Computed values

Crystal; Space group; Case; Functional; Result
monoclinic HfO₂; No. 14; Si–Nb complex (Si_Hf–Nb_Hf), 0 charge state, S = 1/2, symmetry close to C1; PBEsol on HSE06 geometries; "spin population summed over all Hf atoms 0.10 electrons; spin population summed over all Nb atoms 0.67 electrons; spin population summed over all O atoms 0.23 electrons; spin population summed over all Si atoms 0.00 electrons"
ZrHfO₄; No. 7; vacancy–Ta complex (V_O–Ta_Hf), spin-1/2 center of approximate C1 symmetry in the 0 charge state, on the O site bonded to 2 Hf and 2 Zr (mean bond length 2.19 Å), polar o-phase, Hf and Zr ordered on alternate (001) planes; DD-PBE0 on HSE06 geometries; "spin population summed over all Hf atoms 0.04 electrons; spin population summed over all O atoms 0.24 electrons; spin population summed over all Ta atoms 0.59 electrons; spin population summed over all Zr atoms 0.13 electrons"